Computed values

Formula  Symmetry  Case  Functional  Remark  net spin moment [μB/atom]
CoCu  Pm-3m  at a pressure of 10 GPa  SCAN+rVV10  -  0.86
Hf3FeRh2  P4/mmm  -  MGGAC  -  0.11
Fe3MnNi12  P4/mmm  -  HSE06  -  1.48
Ca2VO4  Pbam  ferromagnetic order  PBEsol  -  0.14
CoPd7  Fm-3m  -  HSE06  -  0.63
MnFeCo2Pt6  P2_1/m  -  r²SCAN  not the ground state  1.33
Cr3WTi2C6  C2/m  -4.5% [010] uniaxial strain  BEEF-vdW  -  0.35
CoRh  P-3m1  -  r²SCAN  -  1.27